lanthanum rhodium antimonide La₃Rh₆Sb₅ in Pmmn | DFT (r2SCAN) | volume: 22 Å³ per atom
barium gallium aluminum selenide BaGa₂Al₂Se₇ in Pmn2₁ | DFT (r2SCAN) | volume: 27 Å³ per atom
intermetallic Mg₂Cu₂Be₁₅ in R3̄m | DFT (r2SCAN) | volume: 10 Å³ per atom
intermetallic Rb₂AgAu₂ in Immm | r²SCAN+rVV10 | volume: 29 Å³ per atom